First-principles data

| Crystal | Space group | Case | Theory | Remark | Result |
|---|---|---|---|---|---|
| ordered MoS$_{0.5}$Te$_{1.5}$ | C2/m | 2D slab, 3 layers | rVV10 | doubtful | electron affinity 4.46 eV |
| MgHfPtPd | F$\bar{4}$3m | neutral point defect $\mathrm{Pt_{Hf}}$, 32-atom cell, from the pure elements | LDA | doubtful: it includes the strain energy of another functional's geometry | ΔE$_{f}$ 1.51 eV |
| Nb$_{3}$CN$_{2}$ | R32 | point defect $\mathrm{Hf_{Nb}}$ (site 1 of 2), 1 in 24 | GGA-PBEsol | - | mean density of states in a window of roughly ±0.4 eV centred on E$_{F}$ 0.361 states/eV per atom |
| Sc$_{3}$As$_{2}$S (010) | Immm | 10.7 Å film | GGA-PBEsol | - | calculated energy band gap 0.00 eV |
| MgInAlTe$_{4}$ | I$\bar{4}$ | point defect $\mathrm{Pb_{In}}$, 1 in 5 | MS1 | doubtful: it includes the strain energy of another functional's geometry | energy of substitution 1.04 eV |
| HfFeCo4 | F-43m | neutral H interstitial, 24-atom cell | GGA-PBEsol | - | mean density of states in a window of roughly ±0.4 eV centred on E$_{F}$ 1.187 states/eV per atom; spin polarization near the Fermi level -58.65 %; net spin magnetisation per cell 28.9 μ_B; largest local spin magnetic moment μ$_{spin}$ 2.761 μ_B |
| Y$_{2}$GaSi$_{2}$ | P4/mbm | neutral point defect $\mathrm{V_{Ga}}$, 30-atom cell, from the pure elements | r2SCAN+SOC | doubtful: it includes the strain energy of another functional's geometry | ΔE$_{f}$ 1.02 eV |
| perovskite YGaO$_{3}$ | - | point defect $\mathrm{Ba_{Y}}$, 1 in 8 | HSE | doubtful: it includes the strain energy of another functional's geometry | energy of substitution 6.16 eV |
| Co$_{3}$Ni$_{2}$Ag (11$\bar{2}$0) | P$\bar{6}$m2 | 6.4 Å film | HISS | doubtful: the cells may be in different spin or electronic states, so their differences needn't come from the stated change | mean density of states in a window of roughly ±0.2 eV centred on E$_{F}$ 0.179 states/eV per atom; spin polarization near the Fermi level 11.09 %; largest local spin magnetic moment μ$_{spin}$ 2.155 μ_B |
| ZrAg$_{4}$ (110) | I4/m | 4.6 Å film | v2-sregTM | - | mean density of states in a window of roughly ±0.2 eV centred on E$_{F}$ 0.714 states/eV per atom |
| TaNb2Mo3 | Cmm2 | (100) surface, 9.6 Å film | r2SCAN+SOC | doubtful: it includes the strain energy of another functional's geometry | surface energy per unit area 3.22 J/m2 |
| La$_{4}$AgIn | P4/mmm | - | r²SCAN | - | cell length a 3.971 Å; c lattice constant 11.97 Å; D$_{calc}$ 6.847 g/cc; average nearest-neighbor distance 3.355 Å; shortest interatomic contact 3.319 Å |
| Sc$_{2}$Rh$_{6}$B (111) | Fm$\bar{3}$m | 13.7 Å film | r²SCAN | - | average nearest-neighbor distance 2.213 Å; film thickness measured between the outermost atomic centers 11.48 Å; shortest interatomic contact 2.034 Å |
| MnFeCo2 | P4/mmm | Zn substituting for Fe, 1 in 8 | GGA-PBEsol | - | energy of substitution -0.15 eV |
| Y2PtAl | P4/mmm | neutral Pt-on-Al antisite, 32-atom cell | r²SCAN | - | mean density of states in a window of roughly ±0.4 eV centred on E$_{F}$ 0.461 states/eV per atom |
| ZrGa$_{2}$Al$_{3}$ (001) | C2/c | 11.7 Å film | HSE | - | calculated energy band gap 0.00 eV |
| CdHg$_{4}$Zn$_{3}$S$_{8}$ | P3m1 | neutral point defect $\mathrm{V_{Hg}}$ (site 2 of 4), 48-atom cell, from the pure elements | GGA-PBEsol | - | ΔE$_{f}$ 2.08 eV |
| CoAu2AgIn | P3m1 | - | PET-OMat-S (machine-learned potential) | - | bulk modulus B$_{0}$ 90 GPa |
| ordered Ga$_{2}$Se$_{1.5}$Te$_{1.5}$ | Cm | - | rMS-RPBEl | doubtful: it includes the strain energy of another functional's geometry | enthalpy of formation -0.40 eV atom⁻¹ |
| W$_{2}$Fe$_{3}$Si (10$\bar{1}$0) | P6$_{3}$/mmc | 12.2 Å film | HSE | doubtful | WF 4.54 eV |
| infinite-layer SrCuO$_{2}$ | P4/mmm | point defect $\mathrm{Ba_{Sr}}$, 1 in 8 | r²SCAN | - | mean density of states in a window of roughly ±0.4 eV centred on E$_{F}$ 0.183 states/eV per atom |
| InTaO$_{4}$ | Cmmm | - | r²SCAN | - | enthalpy of formation -2.58 eV atom⁻¹ |
| SrCuMnSe3 | Cmcm | - | MACE-MPA-0 (machine-learned potential) | without LO-TO splitting | highest optical phonon frequency at Γ 187 1/cm |
| TiMnCoGe | F-43m | (110) surface, 8.1 Å film | WC | - | largest local spin magnetic moment μ$_{spin}$ 2.824 μ_B |
| Y$_{3}$CuZnAg | I4/mmm | - | vdW-DF3-opt1 | doubtful: the k-mesh, or the interpolation on it, may be too coarse | formation energy referenced to the P4/mmm phases of Y$_{3}$CuZn$_{2}$ and Y$_{3}$CuAg$_{2}$ 5.228 meV/atom |
| Mg$_{2}$ZnN$_{2}$ (110) | I4/mmm | 8.8 Å film | GGA-PBEsol | - | surface energy per unit area 0.72 J/m2 |
| CsScGeBr$_{6}$ | P312 | - | PET-OMat-S (machine-learned potential) | - | minimum optical phonon frequency ω$_{min}$ at the Γ point (imaginary modes negative) 24.11 1/cm |
| MgZr$_{2}$ (10$\bar{1}$1) | C2/m | 13.7 Å film | r²SCAN | - | WF 3.76 eV |
| Hg3Zn2Te5 | C2 | (100) surface, 5.0 Å film | r²SCAN | - | calculated minimum vertical band gap 2.045 eV |
| LaScO$_{3}$ (11$\bar{2}$0) | P$\bar{6}$m2 | 8.9 Å film | HISS | - | electron affinity 3.97 eV |
| MgZrCo$_{2}$ (110) | Fm$\bar{3}$m | 6.5 Å film | GGA-PBEsol | - | surface energy per unit area 2.02 J/m2 |
| WMoGe4 | Cmmm | - | HSE | - | calculated energy band gap 0.00 eV |